Computed values

Q: What does RPBE at r²SCAN's lattice give for a hafnium vacancy defect neighboring phosphorus incorporated on the silicon sublattice in hafnon (hafnium silicate) (charge -3, C2v symmetry, local vibrational mode: the highest of 2) (remark: its lab check passed, but had no case like this)?
A: The harm. freq. is 1196 1/cm.

Task: estimate the r2SCAN result for zinc incorporated on the gallium sublattice neighboring silicon incorporated on the gallium sublattice in β-gallium(III) oxide [C2/m] (charge state 0, at the Ga site coordinated by 4 O at 1.84–1.87 Å).
Answer: Q_O (Bader, single atom at r = 1.0 Å from the defect centre) -1.49 e, avg. Bader charge (2 O sites, 2.2 Å from defect center) -1.50 e, Q_O (Bader, single atom at r = 2.4 Å from the defect centre) -1.29 e, Q_O (Bader, single atom at r = 2.5 Å from the defect centre) -1.29 e, avg. Bader charge (2 Ga sites, 2.9 Å from defect center) 2.00 e and partial charge q from Bader analysis of one O atom 3.0 Å away from the defect center, the lower in signed value of 2 types there -1.48 e

Q: What does HSE06 give for C on Si's site near the interface of nitrided SiO2 on the polar faces of 4H-SiC (SiO2/C-face 4H-SiC(000-1) after nitridation, within the amorphous SiO2 layer 1.9 Å from interface 2, bonded neighbors of the site: 4 O) (remark: one site in one model; its rebonding leaves an atom further out short of a bond; involves a charge that breaks a bond of the interface's own)?
A: The net spin moment, q = -1 is 1 μ_B, the nearest-neighbour distance of the C atom (C–O), q = -1 is 1.212 Å, the IAO partial charge on C (charge state -1) is 0.75 e and the max. Hirshfeld spin per atom (C, q = -1) is 0.63 μ_B.

Task: estimate the rev-vdW-DF2 result for Ga in place of one Si atom 3.3 Å below the Ni/Si-terminated NiSi(010) surface (axes b < a < c) (remark: this method missed its lab check on pure metals).
Answer: reaction energy of Ga-for-Si substitution by GaH3 gas, with 3/2 H2(g) and solid Si as by-products -1.24 eV and segregation energy E_seg with respect to the same type of site at a depth of 5.0 Å (negative if this site is favoured) -0.04 eV

Q: What does rev-vdW-DF2 give for an ordered monolayer of the carboxylic acid C5H10O2 (R-COOH → RCOO* + ½ H2, R = butyl) on adsorbate-free Ni(111) surface (1-molecule cell, 3.85 molecules/nm²) (remark: this kind of calculation missed its lab check; such tilts were far too large)?
A: The tilt angle of the tails relative to the surface normal is 54 °.

Q: What does r²SCAN + T-matrix and Boltzmann transport give for sodium incorporated on the indium sublattice in indium gallium zinc oxide [R3m] (ordered structure, neutral defect, directionally averaged) (remark: this method missed its lab check; the real, disordered material conducts heat much less well)?
A: The defect concentration giving ΔκL/κL,0 = −10% at 300 K is 1.6e+19 per cm³ and the defect concentration giving ΔκL/κL,0 = −50% at 300 K is 2.7e+20 per cm³.

Q: What does r²SCAN ΔSCF on r²SCAN+rVV10 geometries give for an O atom (bonded to C and Hf, and to Hf of the surface; one of 2 alike) of intact adsorbed Hf(OiPr)4 on OH-terminated m-HfO2(-111) (terminal OH: 2.3 nm⁻², bridging OH: 2.3 nm⁻²) (at a coverage of 0.57/nm²) (remark: its lab check passed, but had no case like this)?
A: The O 1s core ionization energy (relative to the vacuum level of the surface with no adsorbate, calibrated using one experimental peak) is 536.25 eV, the oxygen 1s core-electron binding energy shift (ΔCEBE) from the same level in the substrate is 1.04 eV, the initial-state part of BE(O 1s) − BE(substrate O 1s) is 0.45 eV and the O 1s core-level shift from the substrate line (final-state part only) is 0.59 eV.

Q: What does HSE06 give for Si on La's site next to a vacancy of O in hexagonal La2O3 [P-3m1] (charge +2, spin 1/2, on the O site with 6 La at a mean 2.73 Å, about Cs symmetry, nucleus: La with 7 O at 2.35 to 2.85 Å, 3.81 Å from the atom with the most spin, mean of 2 alike) (remark: the isotropic part lacks core polarization)?
A: The ¹³⁹La A-tensor principal component (smallest in magnitude) is 14.4 MHz, the principal ¹³⁹La hyperfine coupling of second-largest magnitude is 14.6 MHz and the principal ¹³⁹La hyperfine coupling of largest magnitude is 15.2 MHz.

Q: What does rev-vdW-DF2 give for CH3CHCH2N(CH3)CH3 adsorbed on the (10-11) facet of Ni2Al3 with Al as the terminating layer?
A: The smallest bond length between C of the adsorbate and Al of the surface is 2.05 Å, the smallest bond length between N of the adsorbate and Al of the surface is 2.16 Å, the maximum C-C bond length within the adsorbate is 1.53 Å and the longest intra-adsorbate C-N bond length is 1.50 Å.

Q: What does G0W0@ωB97X-D3(BJ)//ωB97X-D3(BJ) give for gaseous SnH2(NMe2) (name: (dimethylamido)dihydridotin) (remark: not checked against measurements)?
A: The BE of occupied level 1 (levels counted from the highest, degeneracies grouped) is 7.5 eV, the BE of occupied level 2 (levels counted from the highest, degeneracies grouped) is 8.4 eV, the BE of occupied level 3 (levels counted from the highest, degeneracies grouped) is 9.4 eV, the BE of occupied level 4 (levels counted from the highest, degeneracies grouped) is 11.2 eV, the BE of occupied level 5 (levels counted from the highest, degeneracies grouped) is 11.4 eV and the BE of occupied level 6 (levels counted from the highest, degeneracies grouped) is 11.6 eV.

Q: What does binary-encounter-Bethe (BEB) theory on G0W0 levels//ωB97X-D3(BJ) give for gaseous MoCl5(OSiMe3) (name: pentachloro(trimethylsiloxo)molybdenum) (remark: not checked against measurements)?
A: The Maxwellian electron-impact ionization rate coefficient at Te = 2 eV is 7.8e-16 m³/s, the Maxwellian electron-impact ionization rate coefficient at Te = 3 eV is 7.2e-15 m³/s, the Maxwellian electron-impact ionization rate coefficient at Te = 5 eV is 5e-14 m³/s and the Maxwellian electron-impact ionization rate coefficient at Te = 10 eV is 2.6e-13 m³/s.

Task: estimate the PBE0-D3(BJ)/SMD//B3LYP-D4 result for the scission of the Si-N bond of Si(NH2)(OH)2-N(SiH3)2 (a Si3N4 model cluster) by H2PO4⁻ in aqueous solution (explicit solvation by 3 further H2O, 1 mol dm⁻³ etchant, by an associative mechanism) (remark: this method missed its lab check).
Answer: Gibbs energy change ΔG for forming the prereaction complex from the separated reactants at 25 °C -3.4 kJ mol⁻¹, Gibbs free energy of the first transition state (Si-O bond formation) relative to the separated reactants at 25 °C 20.2 kJ mol⁻¹, free energy of intermediate 1 (adduct) at 25 °C with respect to the separated reactants -15.9 kJ mol⁻¹, relative Gibbs energy of TS2 (hydrogen transfer, 25 °C, separated reactants as zero) 11.0 kJ mol⁻¹, Gibbs energy ΔG of the 2nd intermediate (addition complex) relative to the infinitely separated reactants at 25 °C 13.3 kJ mol⁻¹ and G_rel of the 3rd TS (Si-N bond-breaking step, T = 25 °C, zero at isolated reactants) 20.6 kJ mol⁻¹

Q: What does rev-vdW-DF2 give for the reaction Pt(cyclo[CCHCHCHCH])(CH3)3* → Pt(CH3)3* + cyclo[CCHCHCHCH]* on Pt(111) (remark: this method missed its lab check; an adsorbate's ring lies on the surface, and has nearly left its metal; a pose with a barely broken bond is lower; the saddle has no imaginary mode on a rigid slab)?
A: The forward activation barrier from the adsorbed reactant is 0.33 eV.

Task: estimate the RPBE//rev-vdW-DF2 result for the H-abstraction step of adsorbed Mo((CH3)3CN)2(N(CH3)2)2 on Mo(321) at an Al areal density of 5.4 nm⁻², yielding Mo((CH3)3CN)2(CH3NCH2)(N(CH3)2)* and H* (simulation cell of 1.67 nm² in the surface plane) (remark: the reactant is unbound in this method, so this means little).
Answer: forward activation barrier from the adsorbed reactant 0.50 eV

Q: What does r²SCAN+rVV10 on r²SCAN geometries give for cleavage fracture on a (111) plane decorated with As_Ir substitutional defects in iridium [Fm-3m] (As areal density 3.91 nm⁻², i.e. 1 per 4 in-plane primitive cells, uncharged cell, interlayer spacing 2.22 Å at the cut) (remark: not checked against measurements)?
A: The change in unrelaxed cleavage energy per As atom with respect to the pristine crystal is -1.53 eV, the peak cohesive stress in unrelaxed cleavage, approximated by the stress at r2SCAN's peak-stress opening is 36.0 GPa and the relative change in peak traction compared with the pure crystal, estimated at the r2SCAN peak opening is -20.2 %.

Q: What does DD-PBE0 on HSE06 geometries give for hafnium incorporated on the aluminum sublattice neighboring fluorine incorporated on the oxygen sublattice in sapphire (aluminum oxide) (charge +1, spin 1/2, about C1 symmetry, nucleus: Al with 6 O at 1.81 to 1.99 Å, 3.55 Å from the atom with the most spin)?
A: The quadrupole coupling constant CQ(²⁷Al) is -4.64 MHz and the integrated spin magnetization in the atom's Voronoi volume is 0.005 electrons.

Q: What does DD-PBE0 on HSE06 geometries give for Sn on Si's site next to interstitial Cu in α-quartz SiO2 [P3221] (charge +2, spin 1/2, about C1 symmetry, nucleus: O with 2 Si at 1.62 to 1.65 Å, 2.58 Å from the atom with the most spin)?
A: The isotropic ¹⁷O HFCC is -7.19 MHz, the anisotropic part b of the ¹⁷O hyperfine interaction (A∥ = a_iso + 2b) is -1.77 MHz, the oxygen-17 quadrupole coupling constant (QCC) is -4.98 MHz and the integrated spin magnetization in the atom's Voronoi volume is 0.007 electrons.

Q: What does r²SCAN with half a core hole give for an O atom (neighbours Zn at 1.91 Å (which has 4 O), In at 2.11 Å (6 O), In at 2.14 Å (6 O)) in amorphous In-Ga-Zn-O (In:Ga:Zn = 10:1:1) (non-defective cell, melt-quench realization 6, spectrum broadened by 1 eV, photon energies calibrated using the experimental ZnO peak) (remark: such values missed their lab check; a learned potential made the glass)?
A: The O K-edge absorption threshold (taken at a cross-section of 0.25 Mb) is 531.11 eV, the absorption-weighted mean photon energy ⟨E⟩ at the O K edge from 528 to 548 eV is 538.33 eV, the location of the 1st of 3 maxima in the O K-edge absorption cross-section is 533.4 eV, the energy position of oxygen K-edge XANES peak 2 of 3 is 538.3 eV and the hν at O K-edge XAS peak 3 of 3 is 545.6 eV.

Q: What does r²SCAN+rVV10 give for Si-alloyed polar Pca2₁ Hf0.75Zr0.25O2 with Si on 6.25% of cation sites (0 GPa, Hf23Zr7Si2O64 quasirandom supercell, single configuration)?
A: The mean Bader charge on Si atoms is 3.30 e, the mean Bader charge on Hf atoms is 2.73 e, the mean Bader charge on Zr atoms is 2.69 e and the mean Bader charge on O atoms is -1.38 e.

Task: estimate the r²SCAN+rVV10 result for polar orthorhombic (Pca21) HfO2 with Lu on 6.25% of the cation sites and compensating vacancies on 1.56% of the O sites ((001) film at +2% biaxial strain, one quasi-random Hf30Lu2O63 cell, single domain, axis 1 the long one and 3 along the polarization as counted from fluorite) (remark: not checked against measurements).
Answer: effective piezoelectric coefficient d33,f of a clamped film along the film normal -5.24 pm/V

Q: What does PBE0-D3(BJ)//ωB97X-D3(BJ) give for electron-attachment-induced ligand dissociation of gaseous W(CO)5(thf) into W(CO)5⁻ and THF (thf: tetrahydrofuran) (remark: not checked against measurements)?
A: The thermochemical threshold Eth(0 K) is -1.00 eV.

Task: estimate the r²SCAN ΔSCF on r²SCAN+rVV10 geometries result for a Ti atom (in Cl3Ti; bonded to 3 Cl, and to 4 W of the surface) of the adsorbed product of the step TiCl4 → TiCl3* + Cl* on bare W(110) (coverage 0.88 per nm²) (remark: its lab check passed, but had no case like this; its calibration, in a metal, may not carry over; the product may have lower forms; less sure for a transition metal in a compound).
Answer: Ti 2p3/2 BE (vs. EF, one-point calibration to experiment) 454.69 eV

Q: What does RPBE on r²SCAN geometries give for vacancy-assisted hafnium migration in tantalum disilicide [P6222] (occupying the Ta lattice site, associated with a missing Ta atom) (remark: the same calculation in r2SCAN missed its lab check; an upper bound)?
A: The Q at fixed vacancy concentration is 5.31 eV.

Q: What does r²SCAN-D4//ωB97X-D3(BJ) give for the gas-phase dissociation PCl2(NiPr2) → PCl(NiPr2) + Cl (remark: not checked against measurements)?
A: The bond cleavage energy at 0 K is 3.45 eV.

Task: estimate the r2SCAN result for gadolinium incorporated on the boron sublattice in c-boron arsenide (remark: this charge state isn't settled).
Answer: distance between Gd and its nearest neighbor As in the +2 charge state 2.49 Å, displacement of Gd from the lattice site in charge state +2 0.91 Å, distance between Gd and its nearest neighbor As in the +1 charge state 2.52 Å, displacement of Gd from the lattice site in charge state +1 0.89 Å, distance between Gd and its nearest neighbor As in the 0 charge state 2.46 Å and displacement of Gd from the lattice site in charge state 0 1.02 Å

Task: estimate the ωB97X-D3(BJ) result for gaseous MnEt(CO)5⁻ (doublet, anion of: pentacarbonyl(ethyl)manganese).
Answer: shortest Mn–C bond length (central atom to ligand) 1.791 Å, maximum Mn–C distance (central atom to ligand) 2.309 Å, smallest angle between two Mn–C bonds at the same Mn atom 81 ° and largest C–Mn–C bond angle 177 °

Task: estimate the HISS result for N replacing O near the amorphous SiO2/amorphous InGaZnO4 interface (structural model 2) (1.5 Å from interface 1 on the amorphous InGaZnO4 side) (remark: one site in one model; includes a wider rearrangement of the stack; an unsure charge correction; the same calculation in HSE06 missed its lab check).
Answer: (+5/+1) charge transition level above the VBM of amorphous InGaZnO4 2.40 eV

Task: estimate the r2SCAN result for an In atom (bonded to 6 O; 2.70 Å from the defect) at an O vacancy holding one H (charge -1; as H on metal; the missing O was bonded to 1 In and 2 Ga; nearest metals Ga at 1.5 Å, In at 1.6 Å, Ga at 2.3 Å, Ga at 3.3 Å and In at 3.4 Å) in amorphous InGaO_x (In/Ga = 1/2) (remark: not checked against measurements; a learned potential made the glass; metals trap two of the electrons, and in HSE06 such forms are almost never as stable as charge +1; without the cell's charged background, about 0.2 eV higher per unit of positive charge; with the core hole its sign may differ).
Answer: In 1s binding energy shift in the initial-state approximation, relative to the In mean in the pristine film 0.00 eV and In 1s binding energy shift without final-state effects, relative to the same atom in the absence of the defect 0.04 eV

Q: What does TASK on r²SCAN+rVV10 geometries give for a wurtzite-phase Al0.67Sc0.33N(0001) layer between two gold (001) contacts held at the same potential (MFM stack with abrupt interfaces, single-domain FE of 8 cation layers, lower-fraction cation in ordered zigzag chains, FCC gold strained to the FE lattice) (remark: the same calculation in r2SCAN+rVV10 missed its lab check; includes any change in the interface's bonding)?
A: The electron barrier with polarization pointing away from the electrode minus that with it pointing toward the electrode is 0.67 eV.

Q: What does rev-vdW-DF2 give for the reaction SiH3N(CH3)2* → N(CH3)2* + SiH3* on Si-terminated tetragonal WSi2(112) precovered with 14.5 F per nm² (1.24 nm² cell) (remark: this method missed its lab check on clean surfaces' barriers; the layer has a lower arrangement that the search missed; the barrier may be too high, as the path starts above the reactants' lowest state; the surface itself rearranges; the layer rearranges into a higher form than its reference, and a lower one may exist; may include a further rebuilding of the surface)?
A: The apparent activation energy relative to the gas-phase reactant is 1.94 eV and the transition-state destabilisation relative to the clean surface, both energies referenced to the gas (positive = less stable) is 2.65 eV.

Q: What does binary-encounter-Bethe (BEB) theory on G0W0 levels//ωB97X-D3(BJ) give for gaseous GeF(OH) (name: fluoro(hydroxo)germanium) (remark: not checked against measurements)?
A: The electron-impact total ionization cross section (TICS) at 12 eV is 0.0753 Å², the electron-impact total ionization cross section (TICS) at 15 eV is 0.575 Å², the electron-impact total ionization cross section (TICS) at 20 eV is 1.83 Å², the electron-impact total ionization cross section (TICS) at 30 eV is 3.79 Å², the electron-impact total ionization cross section (TICS) at 50 eV is 5.58 Å² and the electron-impact total ionization cross section (TICS) at 70 eV is 6.15 Å².

Q: What does ωB97M-V//ωB97X-D3(BJ) give for the gas-phase ion-pair formation e⁻ + Ge(hmds)(OH) → Ge(hmds)⁺ + OH⁻ + e⁻ (hmds: bis(trimethylsilyl)amido) (remark: not checked against measurements)?
A: The thermochemical threshold Eth(0 K) is 8.30 eV.